Computed values

Task: estimate the HSE06+SOC result for TaP (space group No. 109).
Answer: equilibrium electron-hole pair density of the undoped crystal at 300 K 3.6e+19 per cm³, equilibrium electron-hole pair density of the undoped crystal at 600 K 7.8e+19 per cm³ and equilibrium electron-hole pair density of the undoped crystal at 900 K 1.5e+20 per cm³

Q: What does HSE06+SOC give for HgCd3Se4 (space group No. 215)?
A: The equilibrium electron-hole pair density of the undoped crystal at 600 K is 1.4e+15 per cm³ and the equilibrium electron-hole pair density of the undoped crystal at 900 K is 5.8e+16 per cm³.

Task: estimate the r²SCAN+SOC result for HoAgPb (space group P63mc) (remark: The undoped crystal's own electrons and holes change the coefficient by 10 μV/K or more up to 10²⁰ per cm³ at 300 K, up to 10²¹ at 600 K and up to 10²¹ at 900 K, and the second set's often at heavier doping and lower temperature too. Those values, of which some even have their sign reversed, hang on the overlap, and on giving electrons and holes the same relaxation time. r2SCAN can close a real gap).
Answer: equilibrium electron-hole pair density of the undoped crystal at 300 K 4e+20 per cm³, equilibrium electron-hole pair density of the undoped crystal at 600 K 4.3e+20 per cm³ and equilibrium electron-hole pair density of the undoped crystal at 900 K 4.8e+20 per cm³

Q: What does HSE06+SOC give for YAuTe2 (space group No. 38)?
A: The equilibrium electron-hole pair density of the undoped crystal at 300 K is 3.3e+21 per cm³, the equilibrium electron-hole pair density of the undoped crystal at 600 K is 3.3e+21 per cm³ and the equilibrium electron-hole pair density of the undoped crystal at 900 K is 3.3e+21 per cm³.

Task: estimate the HSE06+SOC result for Cu2HgSiTe3Se (space group No. 8).
Answer: equilibrium electron-hole pair density of the undoped crystal at 300 K 3.8e+13 per cm³, equilibrium electron-hole pair density of the undoped crystal at 600 K 4e+16 per cm³ and equilibrium electron-hole pair density of the undoped crystal at 900 K 6e+17 per cm³

Task: estimate the HSE06+SOC result for SrYCuTe2S (space group Cmcm).
Answer: equilibrium electron-hole pair density of the undoped crystal at 600 K 1.1e+15 per cm³ and equilibrium electron-hole pair density of the undoped crystal at 900 K 6.7e+16 per cm³

Task: estimate the r²SCAN+SOC result for PtSnS4 (space group No. 10) (remark: The undoped crystal's own electrons and holes change the coefficient by 10 μV/K or more up to 10¹⁸ per cm³ at 900 K, and the second set's often at heavier doping and lower temperature too. Those values hang on the gap, and on giving electrons and holes the same relaxation time. r2SCAN usually makes a gap too narrow. HSE06 gives these bands a gap of 1.82 eV).
Answer: equilibrium electron-hole pair density of the undoped crystal at 600 K 9.3e+14 per cm³ and equilibrium electron-hole pair density of the undoped crystal at 900 K 1.2e+17 per cm³